| crystal | system | method | remark | result |
|---|---|---|---|---|
| amorphous InGaZnO4 | O atom (bonded to 2 In and 1 Zn; 3.83 Å from the defect) at interstitial H (charge -1; as a hydroxyl; nearest metals Zn at 2.6 Å, Zn at 2.7 Å, In at 2.7 Å, Ga at 3.1 Å and Ga at 3.3 Å) | DFT (r2SCAN) | not checked against measurements; a learned potential made the glass; metals trap two of the electrons, and in HSE06 such forms are almost never as stable as charge +1; includes a lasting rearrangement of the glass; without the cell's charged background, about 0.2 eV higher per unit of positive charge; with the core hole its sign may differ | O 1s binding energy shift without final-state effects, relative to the O average in the defect-free film -0.41 eV; initial-state O 1s core-level binding energy shift relative to the same atom in the defect-free structure -0.16 eV |
| dissociative ionization of gaseous ZrCl3(OCH2CF3) into ZrCl2(OCH2CF3) + Cl⁺ + 2 e⁻ by electron impact | - | PBE0-D3(BJ)//ωB97X-D3(BJ) | not checked against measurements | thermochemical threshold at 0 K 17.90 eV |
| adsorbed SbI3 on alpha-cristobalite SiO2(101), 4.9 single SiOH/nm² | coverage 0.61 per nm², intact | r²SCAN+rVV10 | - | deformation energy of the substrate 0.16 eV; ΔE_def of the adsorbate 0.03 eV; interaction energy (E_int) of the distorted fragments, adsorbate and surface -0.98 eV; E_ads,nl (nonlocal dispersion part of the adsorption energy) -0.40 eV; zero-point energy change upon adsorption (ΔZPE) 0.01 eV; highest adsorbate harmonic frequency 194 cm-1 |
| hydroxylated m-ZrO2(-111) surface (4.5 bridging OH/nm²) | reaction O-H* + MoO2Cl2 → O-MoO2Cl* + HCl at a full inhibitor layer of trimethoxy(propyl)silane (bound by Si(nPr)(OMe)3 + H* → SiC5H13O2* + CH4O; 2.3 per nm²), less one molecule per cell,, 1.33 nm² cell | ωB97M-V//r²SCAN+rVV10 | not checked against measurements | energy of the adsorbed products relative to the separated reactants -2.36 eV; ΔEr for non-interacting reactants going to non-interacting products -1.95 eV |